Computed values

Within r2SCAN+rVV10, cubic AlP(110) on cubic CdTe(110) is found to have a work of separation per unit area of 0.564 J m⁻², a shortest interatomic distance across the interface of 2.48 Å and an interface dipole potential of 0.579 eV.

F-43m SiC(110) on P3221 SiO2(10-10) was studied in r2SCAN+rVV10, where its shortest interatomic distance across the interface equals 1.62 Å.

L12 Zr3Al was studied in r2SCAN+rVV10, where its r2SCAN+rVV10 work of adhesion Wad with Al(111) equals 3.06 J m⁻², its excess energy per unit area of the interface with aluminum (111) at the r²SCAN+rVV10 level equals 0.05 J m⁻² and its r2SCAN+rVV10 wetting ratio with Al(111) equals 1.394.

P41212 TeO2(110) on R-3m RbHoO2(10-14) was studied in r2SCAN+rVV10 with HSE06 band edges (remark: 4f levels left out), where its hole barrier from TeO2 into RbHoO2 equals -0.443 eV and its electron barrier from RbHoO2 into TeO2 equals -1.38 eV.

Within r2SCAN+rVV10, cubic ZrRu(100) on tetragonal PdSe(001) is found to have a shortest interatomic distance across the interface of 2.58 Å and an interface dipole potential of -0.862 eV.

Within r2SCAN+rVV10 with HSE06 band edges, cubic K2PtCl6(111) on cubic Tl2PtCl6(111) is found to have a hole barrier from K2PtCl6 into Tl2PtCl6 of -0.333 eV and an electron barrier from Tl2PtCl6 into K2PtCl6 of 0.0312 eV.

Within r2SCAN+rVV10, trigonal CaZn2P2(0001) on SiO2(001) [P4_12_12] is found to have a shortest interatomic distance across the interface of 1.85 Å.

monoclinic Ba2ZnO3(001) on cubic BaO(100) was studied in r2SCAN+rVV10 with HSE06 band edges, where its hole barrier from Ba2ZnO3 into BaO equals -0.675 eV and its electron barrier from BaO into Ba2ZnO3 equals 0.567 eV.

Within r2SCAN+rVV10, Fm-3m CsF(100) on R-3c InF3(11-20) is found to have a work of separation per unit area of 0.501 J m⁻², a shortest interatomic distance across the interface of 2.02 Å and an interface dipole potential of -1.90 eV.

La3AlGe (Pmc2_1, No. 26) was studied in DFT-r2SCAN, where its E_form equals -0.60 eV per atom.

Fm-3m BaO(100) on Fm-3m BaF2(111) was studied in r2SCAN+rVV10, where its work of separation per unit area equals 0.481 J m⁻², its shortest interatomic distance across the interface equals 2.69 Å and its interface dipole potential equals -0.472 eV.

Within r2SCAN+rVV10, R32 Ni3Se2(10-11) on Pnma Ni3B(010) is found to have a work of separation per unit area of 2.78 J m⁻², a shortest interatomic distance across the interface of 2.15 Å and a work function of Ni3Se2 minus that of Ni3B of -0.289 eV.

the 2D heterostructure ZrNI/GeH was studied in r2SCAN+rVV10, where its interlayer binding energy equals 9.24 meV/Å², its d_int equals 2.84 Å and its interface dipole energy equals -0.0490 eV.

Within r2SCAN+rVV10 with HSE06 band edges, R-3m KSmS2(0001) on P-3m1 La2O3(0001) (remark: 4f levels left out) is found to have a hole barrier from KSmS2 into La2O3 of 3.20 eV and an electron barrier from La2O3 into KSmS2 of 1.01 eV.

FeSn2 (I4/mcm) was studied in DFT-r2SCAN, where its magnetic moment per atom equals 0.00 μB per atom.

the 2D heterostructure Sb2Te3/HfSSe was studied in HSE06 with r2SCAN's spin-orbit shift, where its calculated bandgap of HfSSe equals 1.41 eV and its calculated bandgap of Sb2Te3 equals 0.718 eV.

Within DFT-r2SCAN, the ordered Mg0.2Zn0.8Se(11-20) surface (P3m1, No. 156) is found to have an ionization potential of 6.04 eV.

Within r2SCAN+rVV10, rhombohedral GeTe(11-20) on tetragonal Ba2CaWO6(112) is found to have a work of separation per unit area of 0.852 J m⁻², a shortest interatomic distance across the interface of 1.85 Å and an interface dipole potential of 1.40 eV.

Fm-3m LiI(100) on Pm-3m BaSnO3(100) was studied in r2SCAN+rVV10 with HSE06 band edges, where its hole barrier from LiI into BaSnO3 equals 2.01 eV and its electron barrier from BaSnO3 into LiI equals 4.39 eV.

Within HSE06 + SOC, the InGaAs (43.75% In)/InAlAs (25% In) interface, (001) orientation, at the in-plane lattice constant of GaAs is found to have an electron barrier from In0.4375Ga0.5625As into In0.25Al0.75As of 0.542 eV, a hole barrier from In0.4375Ga0.5625As into In0.25Al0.75As of 0.464 eV, a calculated bandgap of In0.4375Ga0.5625As of 0.784 eV and a calculated bandgap of In0.25Al0.75As of 1.79 eV.

Within DFT-r2SCAN, the Os/ZnS(001) contact is found to have an areal energy density of the interface of 2.40 J m⁻².

Pt in Ag at 550 K was studied in DFT-r2SCAN, where its free energy of solute segregation to grain boundaries equals -0.026 eV, its segregation energy at the most favorable site equals -0.030 eV and its volume change per solute atom equals -2.99 Å^3.

Within DFT-r2SCAN, Zr2MoPd (P4/mmm, No. 123) is found to have an E_form of -0.41 eV per atom.

orthorhombic ZnGeN2(010) on cubic Ba2MgWO6(111) was studied in r2SCAN+rVV10, where its work of separation per unit area equals 1.34 J m⁻², its shortest interatomic distance across the interface equals 1.88 Å and its interface dipole potential equals 3.30 eV.

Within r2SCAN+rVV10 with HSE06 band edges, spinel ZnRh2O4(111) on orthorhombic BaCO3(001) is found to have a hole barrier from ZnRh2O4 into BaCO3 of 1.57 eV and an electron barrier from BaCO3 into ZnRh2O4 of -1.76 eV.

Within r2SCAN+rVV10, orthorhombic ZrGe2(010) on A-type Nd2O3(0001) is found to have a shortest interatomic distance across the interface of 2.05 Å and an interface dipole potential of 0.873 eV.

the NiAl(110)/single-layer HfS2 contact was studied in r2SCAN+rVV10, where its work per unit area to rigidly separate the interface equals 0.614 J m⁻², its interlayer spacing at the contact equals 2.37 Å, its contact work function equals 4.89 eV and its change in vacuum level upon adsorption of the 2D material equals 0.0962 eV.

Within r2SCAN+rVV10, tetragonal K2HgO2(110) on TiO2(101) [I4_1/amd] is found to have a work of separation per unit area of 1.09 J m⁻², a shortest interatomic distance across the interface of 2.14 Å and an interface dipole potential of -2.96 eV.

Fm-3m Pt(111) on Pm-3n V3Sb(110), fit 2 was studied in r2SCAN+rVV10, where its work of separation per unit area equals 6.51 J m⁻², its shortest interatomic distance across the interface equals 2.49 Å and its work function of Pt minus that of V3Sb equals 2.00 eV.

TiN(001) on HfO2(101) (tetragonal zirconia structure) was studied in r2SCAN+rVV10 (remark: this method failed a lab check: a work of adhesion's change between two substrates), where its interface separation energy equals 1.61 J m⁻², its metal–substrate work of adhesion Wa (not exceeding 2σ_metal) equals 1.61 J m⁻² and its angle of contact equals 95.5 degrees.

P63/mmc AgAlO2(10-10) on Pm-3m BaSnO3(100), fit 2 was studied in r2SCAN+rVV10 with HSE06 band edges, where its hole barrier from AgAlO2 into BaSnO3 equals 0.687 eV and its electron barrier from BaSnO3 into AgAlO2 equals 0.979 eV.

the Al0.625Ga0.375As0.875P0.125/GeSn (6.25% Sn) interface, (110) orientation, at the in-plane lattice constant of Ge was studied in HSE06 + SOC, where its hole barrier from Al0.625Ga0.375As0.875P0.125 into Ge0.9375Sn0.0625 equals -1.21 eV, its calculated bandgap of Al0.625Ga0.375As0.875P0.125 equals 1.97 eV and its calculated bandgap of Ge0.9375Sn0.0625 equals 0.482 eV.